Simulation summary

tetragonal Mg$_{4}$ScSe$_{5}$ [I4/mmm, #139] by PBEsol → formation energy -1.32 eV atom⁻¹
tetragonal Nb$_{3}$Te$_{2}$ [I4/mmm, #139] by rev-vdW-DF2 → compression modulus 64 GPa
orthorhombic GaAlS$_{3}$ [Cmc2$_{1}$, #36], biaxially strained by -1.5% in the (010) plane by PBE0 → theoretical min. direct gap 4.569 eV
PtAl2SnO6 [R3] by HSE06 → theoretical bandgap energy 0.00 eV